Relaxed structures from a DFT study of these cases:
- the sublimation Ti2(C8H13O3)2(OiPr)6(s) → Ti2(C8H13O3)2(OiPr)6(g) (C8H13O3 has SMILES CC([O-])=CC(=O)OC(C)(C)C); molecular crystal, hypothetical packing copied from the Zr analogue
- the sublimation 1/2 Ti2(C8H13O3)2(OiPr)6(s) → TiC17H34O6(g) (C8H13O3 has SMILES CC([O-])=CC(=O)OC(C)(C)C); molecular crystal, hypothetical packing copied from the Zr analogue
- solid Ti2(C8H13O3)2(OiPr)6 (C8H13O3 has SMILES CC([O-])=CC(=O)OC(C)(C)C); molecular crystal, hypothetical packing copied from the Zr analogue
- gaseous Ti2(C8H13O3)2(OiPr)6 (C8H13O3 has SMILES CC([O-])=CC(=O)OC(C)(C)C); hypothetical packing copied from the Zr analogue
- gaseous TiC17H34O6, the monomer of Ti2(C8H13O3)2(OiPr)6 (C8H13O3 has SMILES CC([O-])=CC(=O)OC(C)(C)C); hypothetical packing copied from the Zr analogue

They can include metastable forms, forms that only their symmetry keeps from distorting, and reference structures, such as a clean host or a free molecule. Many lattices were held, and may come from another functional.

The crystal (TiC17H34O6), relaxed in rev-vdW-DF2 with the lattice free:
{"group": "P-1", "cell": {"a": 10.669, "b": 12.858, "c": 15.748, "alpha": 74.81, "beta": 89.33, "gamma": 89.74}, "sites": [["C", "2i", 0.0549, 0.5718, 0.09], ["C", "2i", 0.0629, 0.9122, 0.171], ["C", "2i", 0.0732, 0.1193, 0.8369], ["C", "2i", 0.0973, 0.2017, 0.302], ["C", "2i", 0.1041, 0.2327, 0.7811], ["C", "2i", 0.1054, 0.1079, 0.9331], ["C", "2i", 0.1174, 0.0826, 0.3471], ["C", "2i", 0.1319, 0.5193, 0.2476], ["C", "2i", 0.1396, 0.4974, 0.157], ["C", "2i", 0.1401, 0.6784, 0.4068], ["C", "2i", 0.1562, 0.6781, 0.567], ["C", "2i", 0.1592, 0.7241, 0.859], ["C", "2i", 0.1628, 0.746, 0.4717], ["C", "2i", 0.1663, 0.0293, 0.7293], ["C", "2i", 0.2397, 0.3771, 0.5092], ["C", "2i", 0.2487, 0.712, 0.9342], ["C", "2i", 0.2552, 0.0533, 0.3638], ["C", "2i", 0.2646, 0.9623, 0.7146], ["C", "2i", 0.2655, 0.7976, 0.972], ["C", "2i", 0.2655, 0.2932, 0.0452], ["C", "2i", 0.2802, 0.2701, 0.4922], ["C", "2i", 0.2839, 0.4913, 0.7722], ["C", "2i", 0.2848, 0.9443, 0.6317], ["C", "2i", 0.3463, 0.7889, 0.044], ["C", "2i", 0.3869, 0.2171, 0.5524], ["C", "2i", 0.3931, 0.8088, 0.2314], ["C", "2i", 0.3958, 0.8777, 0.617], ["C", "2i", 0.4007, 0.3071, 0.0706], ["C", "2i", 0.4103, 0.0039, 0.1505], ["C", "2i", 0.4185, 0.4501, 0.7738], ["C", "2i", 0.4209, 0.2812, 0.1697], ["C", "2i", 0.4294, 0.1239, 0.8788], ["C", "2i", 0.4339, 0.8886, 0.1455], ["C", "2i", 0.4868, 0.4937, 0.6856], ["H", "2i", 0.0035, 0.781, 0.7076], ["H", "2i", 0.0352, 0.5086, 0.274], ["H", "2i", 0.0406, 0.1575, 0.9611], ["H", "2i", 0.0441, 0.4396, 0.8888], ["H", "2i", 0.0486, 0.6374, 0.4204], ["H", "2i", 0.0507, 0.2915, 0.8068], ["H", "2i", 0.0633, 0.6396, 0.5811], ["H", "2i", 0.0649, 0.5546, 0.0254], ["H", "2i", 0.0774, 0.9978, 0.1364], ["H", "2i", 0.0799, 0.2435, 0.7118], ["H", "2i", 0.0805, 0.0348, 0.3041], ["H", "2i", 0.0808, 0.6567, 0.0824], ["H", "2i", 0.0898, 0.8993, 0.2401], ["H", "2i", 0.0955, 0.6543, 0.8727], ["H", "2i", 0.0968, 0.0235, 0.9716], ["H", "2i", 0.1047, 0.799, 0.8474], ["H", "2i", 0.1103, 0.4127, 0.1638], ["H", "2i", 0.1246, 0.864, 0.1395], ["H", "2i", 0.1351, 0.2527, 0.3419], ["H", "2i", 0.1401, 0.7297, 0.3389], ["H", "2i", 0.1446, 0.2228, 0.2371], ["H", "2i", 0.1609, 0.4124, 0.4667], ["H", "2i", 0.1619, 0.6025, 0.2431], ["H", "2i", 0.1702, 0.729, 0.6125], ["H", "2i", 0.1938, 0.4637, 0.294], ["H", "2i", 0.2015, 0.1347, 0.9395], ["H", "2i", 0.2032, 0.3497, 0.067], ["H", "2i", 0.2045, 0.2497, 0.7858], ["H", "2i", 0.2097, 0.3643, 0.5784], ["H", "2i", 0.2116, 0.7242, 0.7981], ["H", "2i", 0.2139, 0.6169, 0.4121], ["H", "2i", 0.2176, 0.874, 0.9449], ["H", "2i", 0.2268, 0.462, 0.7253], ["H", "2i", 0.2286, 0.6146, 0.5793], ["H", "2i", 0.2331, 0.2102, 0.0752], ["H", "2i", 0.2416, 0.4644, 0.8383], ["H", "2i", 0.2581, 0.7822, 0.4585], ["H", "2i", 0.2582, 0.3094, 0.9731], ["H", "2i", 0.265, 0.9676, 0.3988], ["H", "2i", 0.283, 0.5801, 0.7525], ["H", "2i", 0.2952, 0.8238, 0.2473], ["H", "2i", 0.2982, 0.1016, 0.4039], ["H", "2i", 0.3059, 0.0687, 0.3005], ["H", "2i", 0.3102, 0.0168, 0.1623], ["H", "2i", 0.3127, 0.2855, 0.4226], ["H", "2i", 0.3181, 0.435, 0.4957], ["H", "2i", 0.325, 0.9247, 0.7695], ["H", "2i", 0.3565, 0.2008, 0.6218], ["H", "2i", 0.3607, 0.3311, 0.2005], ["H", "2i", 0.3694, 0.1078, 0.8273], ["H", "2i", 0.3694, 0.8265, 0.574], ["H", "2i", 0.3996, 0.1958, 0.1999], ["H", "2i", 0.4026, 0.7251, 0.2279], ["H", "2i", 0.4052, 0.0641, 0.9408], ["H", "2i", 0.4093, 0.2052, 0.8856], ["H", "2i", 0.4147, 0.1403, 0.5392], ["H", "2i", 0.4159, 0.536, 0.3106], ["H", "2i", 0.417, 0.3607, 0.7894], ["H", "2i", 0.4341, 0.8278, 0.6789], ["H", "2i", 0.4388, 0.4682, 0.6327], ["H", "2i", 0.4403, 0.062, 0.0891], ["H", "2i", 0.452, 0.8206, 0.2852], ["H", "2i", 0.4604, 0.2522, 0.0443], ["H", "2i", 0.4646, 0.0189, 0.2051], ["H", "2i", 0.4694, 0.2707, 0.5421], ["H", "2i", 0.4708, 0.9323, 0.5827], ["H", "2i", 0.4808, 0.7031, 0.8172], ["H", "2i", 0.489, 0.5826, 0.6686], ["O", "2i", 0.043, 0.0523, 0.427], ["O", "2i", 0.0759, 0.8309, 0.4587], ["O", "2i", 0.0879, 0.0783, 0.6724], ["O", "2i", 0.1587, 0.0395, 0.8127], ["O", "2i", 0.1762, 0.2005, 0.503], ["O", "2i", 0.2166, 0.9839, 0.5643], ["O", "2i", 0.2654, 0.5068, 0.1276], ["O", "2i", 0.3046, 0.6203, 0.9596], ["O", "2i", 0.3519, 0.8797, 0.0721], ["O", "2i", 0.41, 0.7061, 0.0814], ["O", "2i", 0.4417, 0.4149, 0.0272], ["O", "2i", 0.4836, 0.48, 0.8408], ["Ti", "2i", 0.0652, 0.091, 0.5389], ["Ti", "2i", 0.4103, 0.5469, 0.0663]]}

A free molecule (34 C, 68 H, 12 O and 2 Ti atoms), relaxed in rev-vdW-DF2:
116
pbc="F F F"
H 1.786 5.207 0.615
H -1.786 -5.207 -0.615
H 0.381 4.121 -2.283
H 0.4 5.594 -1.266
H -1.081 4.582 -1.396
H -0.381 -4.121 2.283
H -0.4 -5.594 1.266
H 1.081 -4.582 1.396
H -1.483 4.592 1.506
H -2.753 3.608 0.725
H -3.179 4.725 2.056
H -1.423 2.645 4.728
H -2.251 4.206 4.456
H -0.606 3.939 3.803
H 0.963 -2.64 3.529
H 2.525 -2.168 4.261
H 2.282 -2.053 2.487
H -0.38 -0.992 4.923
H 0.115 0.719 4.996
H 1.112 -0.531 5.798
H 1.483 -4.592 -1.506
H 2.753 -3.608 -0.725
H 3.179 -4.725 -2.056
H 1.423 -2.645 -4.728
H 2.251 -4.206 -4.456
H 0.606 -3.939 -3.803
H -0.963 2.64 -3.529
H -2.525 2.168 -4.261
H -2.282 2.053 -2.487
H 0.38 0.992 -4.923
H -0.115 -0.719 -4.996
H -1.112 0.531 -5.798
H -3.457 1.276 0.755
H -4.594 -0.042 0.346
H -3.495 0.613 -0.903
H -1.8 -1.797 2.254
H -3.578 -1.588 2.2
H -2.519 -0.225 2.683
H 3.457 -1.276 -0.755
H 4.594 0.042 -0.346
H 3.495 -0.613 0.903
H 1.8 1.797 -2.254
H 3.578 1.588 -2.2
H 2.519 0.225 -2.683
H 2.022 3.907 5.074
H 3.118 2.606 5.608
H 1.841 2.259 4.409
H 3.689 1.375 2.754
H 4.981 1.777 3.92
H 5.003 2.492 2.286
H 5.184 4.767 3.298
H 5.097 4.111 4.958
H 3.934 5.358 4.426
H -2.022 -3.907 -5.074
H -3.118 -2.606 -5.608
H -1.841 -2.259 -4.409
H -3.689 -1.375 -2.754
H -4.981 -1.777 -3.92
H -5.003 -2.492 -2.286
H -5.184 -4.767 -3.298
H -5.097 -4.111 -4.958
H -3.934 -5.358 -4.426
H -3.138 2.424 2.932
H 2.151 0.192 3.636
H 3.138 -2.424 -2.932
H -2.151 -0.192 -3.636
H -2.68 -1.573 -0.07
H 2.68 1.573 0.07
O 2.837 4.03 2.52
O -2.837 -4.03 -2.52
O 1.558 2.203 2.03
O -1.558 -2.203 -2.03
O -0.066 2.536 -0.127
O 0.066 -2.536 0.127
O -1.311 1.924 2.19
O 0.473 -0.165 2.524
O 1.311 -1.924 -2.19
O -0.473 0.165 -2.524
C 1.894 3.401 1.778
C -1.894 -3.401 -1.778
C 1.386 4.202 0.729
C -1.386 -4.202 -0.729
C 0.458 3.71 -0.185
C -0.458 -3.71 0.185
O -1.22 -0.165 0.209
O 1.22 0.165 -0.209
C 0.018 4.568 -1.343
C -0.018 -4.568 1.343
C -2.412 4.028 1.683
C -1.578 3.46 4.006
C 1.799 -1.927 3.467
C 0.487 -0.313 4.917
C 2.412 -4.028 -1.683
C 1.578 -3.46 -4.006
C -1.799 1.927 -3.467
C -0.487 0.313 -4.917
C -3.583 0.357 0.164
C -2.61 -1.094 2.014
C 3.583 -0.357 -0.164
C 2.61 1.094 -2.014
C 2.566 3.008 4.744
C 4.347 2.176 3.113
C 4.501 4.472 4.107
C -2.566 -3.008 -4.744
C -4.347 -2.176 -3.113
C -4.501 -4.472 -4.107
C -2.168 2.918 2.704
C 1.282 -0.498 3.625
C 2.168 -2.918 -2.704
C -1.282 0.498 -3.625
C -2.529 -0.674 0.55
C 2.529 0.674 -0.55
C 3.552 3.372 3.636
C -3.552 -3.372 -3.636
Ti -0.048 1.026 1.25
Ti 0.048 -1.026 -1.25

A free molecule (34 C, 68 H, 12 O and 2 Ti atoms), relaxed in rev-vdW-DF2:
116
pbc="F F F"
H -4.036 -0.221 -3.3
H 4.087 0.247 3.27
H -3.044 -2.821 -1.153
H -4.421 -2.31 -2.19
H -4.486 -2.117 -0.406
H 2.812 2.887 1.373
H 4.302 2.412 2.261
H 4.239 2.361 0.466
H -4.299 3.643 0.57
H -4.507 2.237 -0.515
H -5.699 2.547 0.777
H -3.424 1.556 3.622
H -5.078 2.09 3.217
H -3.707 3.226 3.058
H 1.79 4.52 -0.255
H 0.653 5.831 -0.689
H 0.817 4.397 -1.743
H 0.641 4.239 2.038
H -1.118 3.932 2.093
H -0.507 5.553 1.639
H 4.771 -1.645 0.032
H 4.546 -0.261 -1.068
H 5.701 -1.56 -1.494
H 4.792 -3.877 -2.203
H 3.882 -3.967 -0.667
H 3.026 -4.146 -2.226
H -1.831 -4.445 0.504
H -0.68 -5.811 0.61
H -0.609 -4.481 1.802
H -1.097 -4 -1.916
H 0.624 -3.689 -2.265
H 0.083 -5.342 -1.843
H -1.895 -1.574 3.731
H -1.829 -1.974 1.984
H -2.611 -0.467 2.526
H 0.711 1.197 3.432
H -0.445 0.459 4.577
H -1.039 1.529 3.272
H 2.659 0.463 -2.447
H 2 1.622 -3.639
H 1.899 1.973 -1.883
H -0.642 -1.132 -3.472
H 0.516 -0.347 -4.585
H 1.11 -1.455 -3.312
H -4.516 4.249 -2.697
H -3.254 5.463 -3.036
H -2.964 4.197 -1.811
H -0.947 2.93 -4.741
H -0.835 3.484 -3.043
H -1.089 4.665 -4.357
H -3.134 3.143 -6.001
H -3.325 4.853 -5.517
H -4.61 3.668 -5.146
H 4.576 -4.235 2.341
H 3.368 -5.473 2.774
H 2.935 -4.173 1.628
H 0.963 -3.436 3.065
H 1.299 -4.702 4.278
H 1.235 -2.992 4.778
H 3.522 -3.281 5.818
H 3.628 -4.972 5.25
H 4.903 -3.799 4.812
H -4.129 0.679 1.374
H -1.277 4.273 -0.367
H 3.586 -1.777 -2.808
H 1.215 -4.259 0.099
H 0.35 -1.178 2.872
H -0.272 1.248 -2.868
O -3.238 2.107 -3.644
O 3.425 -2.143 3.513
O -2.076 1.939 -1.691
O 2.144 -1.916 1.644
O -2.483 -0.373 -0.354
O 2.417 0.455 0.392
O -2.436 1.825 1.159
O -0.098 2.631 0.024
O 2.357 -1.804 -1.182
O 0.034 -2.57 0.064
C -2.854 1.413 -2.547
C 2.953 -1.404 2.481
C -3.399 0.11 -2.482
C 3.437 -0.078 2.46
C -3.196 -0.707 -1.372
C 3.136 0.783 1.405
O -0.159 -0.053 1.245
O 0.146 0.081 -1.247
C -3.835 -2.068 -1.294
C 3.667 2.192 1.392
C -4.629 2.592 0.517
C -4.017 2.176 2.935
C 0.805 4.74 -0.698
C -0.324 4.469 1.557
C 4.727 -1.344 -1.027
C 3.841 -3.618 -1.711
C -0.792 -4.723 0.745
C -0.065 -4.27 -1.637
C -1.778 -1.157 2.717
C -0.295 0.761 3.528
C 1.848 1.179 -2.64
C 0.361 -0.685 -3.547
C -3.43 4.406 -2.781
C -1.334 3.651 -4.004
C -3.523 3.812 -5.22
C 3.506 -4.407 2.535
C 1.539 -3.673 3.967
C 3.823 -3.924 4.978
C -3.815 1.738 1.486
C -0.294 4.034 0.093
C 3.617 -2.107 -1.747
C 0.176 -3.963 -0.16
C -0.433 -0.449 2.612
C 0.485 0.498 -2.593
C -2.851 3.519 -3.881
C 3.042 -3.56 3.719
Ti -1.16 1.134 0.041
Ti 1.147 -1.104 -0.033

A free molecule (17 C, 34 H, 6 O and 1 Ti atoms), relaxed in rev-vdW-DF2:
58
pbc="F F F"
H 4.056 -0.546 -1.024
H 2.664 -0.044 -4.207
H 4.143 0.313 -3.258
H 2.902 1.579 -3.539
H -0.011 3.221 2.177
H 0.058 3.736 0.469
H -1.227 4.368 1.538
H -3.081 1.047 1.727
H -3.121 2.736 2.308
H -1.883 1.604 2.929
H -3.515 -3.151 -0.849
H -2.615 -4.506 -0.102
H -2.086 -3.834 -1.672
H -3.189 -1.741 1.271
H -1.54 -1.429 1.878
H -2.265 -3.056 2.057
H -2.219 3.646 -2.333
H -1.177 3.97 -3.749
H -0.442 3.514 -2.187
H -2.594 0.495 -4.407
H -2.477 2.14 -5.1
H -3.504 1.84 -3.666
H 2.453 0.55 3.025
H 1.508 -0.507 4.105
H 0.872 -0.087 2.488
H 0.67 -2.589 1.923
H 1.356 -3.096 3.489
H 2.128 -3.626 1.972
H 4.307 -2.702 2.876
H 3.508 -2.076 4.347
H 4.437 -0.97 3.294
H -2.108 2.575 0.016
H -0.617 -3.027 0.173
H -0.434 1.579 -3.754
O 3.042 -1.266 1.152
O 0.999 -0.845 0.245
O 1.03 0.326 -2.151
O -0.683 1.194 0.577
O -1.476 -1.427 -0.789
O -1.484 1.061 -2.082
C 2.259 -0.85 0.141
C 2.973 -0.44 -1.018
C 2.316 0.104 -2.105
C 3.067 0.508 -3.343
C -0.62 3.481 1.297
C -2.458 1.899 2.037
C -2.513 -3.581 -0.691
C -2.185 -2.179 1.394
C -1.298 3.338 -2.855
C -2.56 1.567 -4.163
C 1.782 -0.323 3.054
C 1.602 -2.791 2.46
C 3.768 -1.844 3.304
C -1.512 2.305 0.911
C -1.622 -2.578 0.034
C -1.378 1.864 -3.245
C 2.499 -1.556 2.508
Ti -0.5 0.109 -0.885

A free molecule (17 C, 34 H, 6 O and 1 Ti atoms), relaxed in rev-vdW-DF2:
58
pbc="F F F"
H -0.726 -0.359 -4.352
H -3.577 1.168 -3.023
H -2.574 1.15 -4.51
H -2.462 2.506 -3.341
H 3.789 1.994 0.839
H 2.776 3.31 0.186
H 3.395 3.409 1.86
H 1.104 0.673 3.172
H 2.426 1.776 3.646
H 2.766 0.372 2.59
H 0.506 -1.841 3.349
H -0.269 -3.271 2.614
H -0.93 -2.572 4.122
H -2.546 -3.009 1.441
H -3.326 -1.404 1.399
H -3.253 -2.32 2.933
H -1.456 3.97 2.357
H -2.715 4.651 1.286
H -1.143 4.144 0.606
H -3.091 2.133 3.163
H -3.892 1.092 1.952
H -4.371 2.805 2.11
H 3.603 -0.766 -2.797
H 4.158 -2.069 -1.718
H 2.891 -0.938 -1.164
H 1.264 -2.869 -0.701
H 2.461 -4.081 -1.237
H 0.862 -4.01 -2.019
H 2.047 -3.861 -4.247
H 3.651 -3.839 -3.463
H 3.18 -2.518 -4.57
H 0.975 2.755 1.835
H -1.547 -0.481 2.881
H -2.899 2.447 0.103
O 1.136 -1.666 -3.256
O 0.54 -0.693 -1.299
O -1.499 0.997 -1.39
O 1.259 1.184 0.537
O -0.703 -1.103 1.107
O -1.397 1.562 1.163
C 0.358 -0.838 -2.542
C -0.65 -0.167 -3.284
C -1.52 0.71 -2.663
C -2.592 1.417 -3.446
C 3.005 2.726 1.089
C 2.03 1.157 2.826
C -0.46 -2.331 3.156
C -2.705 -2.079 2.008
C -1.911 3.902 1.356
C -3.519 2.108 2.148
C 3.278 -1.487 -2.031
C 1.662 -3.401 -1.573
C 2.813 -3.212 -3.799
C 1.757 2.006 1.588
C -1.365 -1.425 2.327
C -2.46 2.498 1.12
C 2.238 -2.442 -2.614
Ti -0.37 0.432 0.173
